Hf on Mo's site in a stack of monoclinic HfO2(010) between Mo(110) electrodes with 5.6 more O per nm², in the electrode's outer plane at interface 1, at a site bonded to 9 Mo + 2 O, 9.4×10¹³ per cm²
functional: r2SCAN
remark: one site in one model; only its sign was checked against measurements
shift of the metal/oxide barrier for electrons (positive toward higher effective work function): 0.01 eV

interstitial Cl in a stack of amorphous HfO2 sandwiched between TiN(001) electrodes, 2.3 Å from the electrode's outer plane at interface 1, 8.6×10¹³ per cm²
functional: r2SCAN
remark: one site in one model; the defect moves or rebonds away from this site; includes a wider rearrangement of the stack; only its sign was checked against measurements
shift of the metal/oxide barrier for electrons (positive toward higher effective work function): 0.07 eV